Na2Ba2UO2S4 (space group P-1)
functional: HSE
calculated Eg^dir: 2.62 eV